Computed values

LDA run on As1 Se3 Sn1, free-standing 2D crystal, parallel bilayer, Se-on-Se stacking finished: electronic density of states near the Fermi level (within about 0.2 eV) = 0.536 states/eV per atom
HSEsol+SOC run on VPdPt in Pmmm, 1 + 1 superlattice finished: volume = 13.7 Å3/atom
r2SCAN run on rhombohedral Ba1 Fe1 La2 in R3m finished: volume = 36.2 Å3/atom
r2SCAN run on tetragonal Ag1 Au1 Br2 Cu1 I2 in P-4, 2/2 superlattice finished: formation energy = -0.33 eV/atom